Simulation summary

SrPb2Bi2 (R-3m) / r2SCAN+rVV10 / volume: 35.9 Å³ per atom